Simulation summary

TaNb2C2 (space group R-3m) | r2SCAN | enthalpy of formation: -0.65 eV atom⁻¹
rhombohedral perovskite BiAlO3 | r2SCAN+rVV10 | ρ_calc: 8.59 g cm⁻³ | energy relative to competing phases: 29 meV atom⁻¹ | atomization energy per atom: 5.29 eV atom⁻¹ [experiment: density = 8.201 g/cm³ (perovskite, from unit-cell volume)]
clinoenstatite-type MgGeO3, gap: HSE06, wavelength: 1550, height: 310 | r2SCAN+U with the gap of HSE06, with independent particles | maximum refractive index over all polarization directions at a wavelength of 1550 nm: 1.76
Ag2MgGeS4 (space group I-4), temperature: 300, mass of: Ag, mass: 24.0 | Boltzmann equation in r2SCAN, with Ag's mass set to 24 | κ_l,avg (300 K, BTE, r2SCAN, mass of one element modified): 1.47 W/mK | lattice thermal conductivity along the most conductive direction at 300 K (BTE, r2SCAN, atomic mass of one element changed): 1.51 W/mK | minimum over directions of the lattice thermal conductivity κ_l at 300 K from r2SCAN Boltzmann transport with mass substitution on one element: 1.39 W/mK | κ_L,max/κ_L,min at 300 K (r²SCAN, BTE, mass of one element modified): 1.09 | mean phonon thermal conductivity of the isotopically pure crystal at 300 K from the Boltzmann transport equation in r2SCAN, with the mass of one element altered: 1.48 W/mK | average phonon linewidth-to-frequency ratio at 300 K from the r2SCAN Boltzmann transport equation with the mass of one element modified: 5.79 %
half-Heusler TiFeSb, gap: HSE06 | Meep, on r2SCAN+rVV10 | two-pitch best-focus delta of the mask: 7.5 nm | dense-line contrast of the mask: 94.3 %
aluminum tin oxide Al4SnO8 (space group C2/m) | HSE06 | net magnetic moment μ: 0.00 μB/atom
scandium platinum aluminum germanide Sc3PtAl3Ge2 (space group P-62m) | r2SCAN | net magnetic moment μ: 0.00 μB/atom
Na5GaGe2 (space group P21/m) | r2SCAN | Debye sound velocity: 2.37 km s⁻¹ | longitudinal sound velocity along the fastest direction: 4.95 km s⁻¹ | min. single-crystal sound speed (all directions): 1.52 km s⁻¹ | polycrystalline acoustic impedance: 10.0 MRayl | Cahill's glass limit of the phonon thermal conductivity at 300 K: 0.49 W/mK
Ba2La2O5 (space group Pbam) | r2SCAN | enthalpy of formation: -3.23 eV atom⁻¹
Y2O2Te (space group I4/mmm), start: r²SCAN | GW (G0W0 from r2SCAN) | calculated E_g: 2.27 eV
Lu2V2O7 (space group P-1), temperature: 300, mass of: Lu, mass: 114.8 | Boltzmann equation in r2SCAN+U, with Lu's mass set to 114.8 (remark: without scattering by spins) | average lattice thermal conductivity at 300 K (BTE, r2SCAN+U) with the atomic mass of one element changed: 6.72 W/mK | lattice thermal conductivity along the most conductive direction at 300 K from the Boltzmann transport equation (r2SCAN+U, atomic mass of one element changed): 7.52 W/mK | minimum over directions of the lattice thermal conductivity κ_l at 300 K from r2SCAN+U Boltzmann transport with mass substitution on one element: 6.00 W/mK | lattice thermal conductivity anisotropy ratio κ_max/κ_min at 300 K (BTE, r2SCAN+U, one element's mass changed): 1.25 | directionally averaged lattice thermal conductivity of the isotopically pure crystal at 300 K from the Boltzmann transport equation using r²SCAN+U, with an altered atomic mass for one element: 6.73 W/mK | a-axis phonon thermal conductivity κ_ph at T = 300 K (Boltzmann transport, r2SCAN with Hubbard U, one element's mass artificially changed): 6.71 W/mK
chalcopyrite CdSiAs2 (space group I-42d) | PBEsol, with HSE06's band energies | μ(m*_DOS/m_0)^(3/2) for electrons: 110 cm2/V·s | electron mobility μ_e in the [001] direction: 5000 cm2/V·s
indium selenide InSe2 (space group C2/m) | r2SCAN with independent particles and HSE06's gap, where absorption reaches 1 per μm (remark: by direct transitions alone, 0.82 eV above the indirect gap) | photon energy at α = 1 × 10⁴ cm⁻¹: 1.68 eV
Mg3TeSe2 (space group Cmc21) | r2SCAN+rVV10 | enthalpy of formation: -1.30 eV atom⁻¹
B2 FeCo (space group Pm-3m) | OFR2 | maximum on-site magnetic moment: 2.88 μ_B | net magnetization: 2.41 T | Fermi-level spin polarization magnitude: 54 % | energy advantage of parallel spin alignment over the best alternative arrangement: 240 meV per magnetic atom [experiment: ordered moment = 3 μB (CuZn type, for Fe, ordered state), saturation magnetisation = 2.433 T (wairauite)]
B2 RuAl (space group Pm-3m) | r2SCAN | r2SCAN square-wire resistivity ρ (w = 8 nm, T = 300 K, any SOC correction included): 11.6 μΩ-cm | electron mean free time in the Drude model at 300 K: 11.2 fs | r2SCAN Ziman electron-phonon resistivity at 77 K, SOC-corrected where applicable: 0.91 μΩ-cm | plasma energy ħω_p (r2SCAN): 8.02 eV | (1/ρ)(dρ/dT) of the phonon-limited resistivity at 300 K in r2SCAN with any SOC correction: 0.373 % per K | ρ_max/ρ_min over directions (r2SCAN, SOC-corrected where applicable): 1.00
potassium hafnium oxide K2HfO3 (space group P63/mcm), temperature: 300, mass of: K, mass: 156.0 | Boltzmann equation in the hybrid HSE06, with K's mass set to 156 | κ_C/(κ_P + κ_C) at T = 300 K (phonon BTE, HSE06, mass substitution on one element): 8.78 % | HSE06-BTE ratio of four-phonon to total scattering for heat-conducting modes at T = 300 K, with the mass of one atomic species altered: 9.3 % | Λ_50% of κ_L accumulation (300 K, BTE, HSE06, one element's mass changed): 17.1 nm | a-axis lattice thermal conductivity at 300 K (BTE, HSE06, atomic mass of one element modified): 3.84 W/mK | κ_L along b at 300 K (BTE, HSE06, one element's mass modified): 3.84 W/mK | lattice thermal conductivity along the c axis at 300 K (BTE, HSE06) with the atomic mass of one element altered: 2.38 W/mK
scandium copper oxide Sc3CuO (space group Cmcm) | r2SCAN | enthalpy of formation: -1.42 eV atom⁻¹
Li2NiSiO4 (space group Pmn21) | r2SCAN+U, for one domain at 0 K | magnitude of d_33 along [001]: 10.7 pC/N
orthorhombic perovskite BiInO3 (space group Pna21) | HSE06 | calculated minimum vertical gap between the valence and conduction bands: 4.37 eV | ρ_calc: 8.71 g cm⁻³ | energy relative to competing phases: 44 meV atom⁻¹
Y3InN2 (space group P63/mmc), (10-12) surface | r2SCAN | WF: 2.98 eV
RbLiCeO3 (space group Cmcm) | r2SCAN | ρ_calc: 4.74 g cm⁻³ | energy relative to competing phases: -7 meV atom⁻¹ | atomization energy per atom: 5.19 eV atom⁻¹
Rb3SbSe4 (011) surface (space group Pnma) | r2SCAN+rVV10 | surface energy σ: 0.27 J m-2
Hf2ReZn intermetallic (space group Fm-3m) | r2SCAN | enthalpy of formation: -0.34 eV atom⁻¹